Simulation summary

Compound & System & Functional & Remark & Result \\
\hline
amorphous form of In$_2$O$_3$ & O atom (bonded to 4 In; 3.38 Å from the defect) at an O vacancy with one H 2.5 Å away (charge -1; as H on metal; the missing O was bonded to 3 In; the metals nearest to the vacant site are In at 1.7 Å, In at 2.0 Å, In at 2.5 Å, In at 3.3 Å and In at 4.0 Å) & LAK on r2SCAN geometries & such values missed their lab check; a learned potential made the glass; it may ionize in a larger cell; metals trap two of the electrons, and in HSE06 such forms are almost never as stable as charge +1 & electric quadrupole coupling constant C_Q of the O-17 nucleus 2.19 MHz \\
anatase TiO2 with 1 Zn for Ti and 1 W for Ti in 16 formula units & lowest arrangement found, stress-free, space group Pmm2 & r2SCAN+rVV10 & not checked against measurements & Δr$_{max}$(O) from the ideal site 0.19 Å \\
surface-bound CH$_3$CCHC(CH$_3$)O on aluminum-terminated Ni$_2$Al$_3$(10-11) & - & RPBE//rev-vdW-DF2 & the same calculation in rev-vdW-DF2 missed its lab check & reaction energy to form it from the gases CH$_4$, H$_2$O and H$_2$ 4.83 eV \\
a single W adatom on Au(111) under 1.5% of biaxial tension & - & r2SCAN+rVV10 & not checked against measurements; the adatom is metastable, as it's lower once it enters or rearranges the surface & lowest hopping diffusion barrier 0.092 eV \\